Calculated properties

B/P co-doped amorphous silica (3 B and 2 P per 14 Si, Si28B6P4O75 supercell), reaction B-O + H2O → B-OH + H-O of one molecule with one B-O bond, at one 1.36 Å bond picked for a low product, with the attacked B bonded to 3 O, and the leaving O to 1 B and 1 Si at an angle of 149° to the bond, with the molecule beside it, before it reacts | r2SCAN+rVV10 (remark: the glass is a bond-switching model) | Bader effective charge of the B being attacked: 2.44 e | Bader charge q(O) of the leaving atom: -1.63 e | Bader charge q of the O from the incoming molecule: -1.25 e | net Bader charge on the transferring H: 0.61 e
amorphous SiBCN containing 8 atomic percent hydrogen (modeled as Si28B24N54C8H10), reaction B-C + H2O → B-OH + H-C of one molecule with one B-C bond, at one 1.55 Å bond picked as typical, with the attacked B bonded to 2 N and 1 C, and the leaving C to 2 B and 2 Si at angles of 99°, 111° and 118° to the bond, in the product | r2SCAN+rVV10 (remark: the glass is a bond-switching model) | Bader effective charge of the B being attacked: 2.32 e | Bader charge q(C) of the leaving atom: -2.09 e | Bader charge q of the O from the incoming molecule: -1.44 e | net Bader charge on the transferring H: -0.02 e